formula	symmetry	theory	first-neighbor distance r(Pd–Ge) [angstrom]	first-neighbor distance r(Ga–Ge) [angstrom]	first-neighbor distance r(Ca–Ge) [angstrom]
Ca2Pd3GaGe4	P-4m2	r2SCAN	2.46	2.58	3.19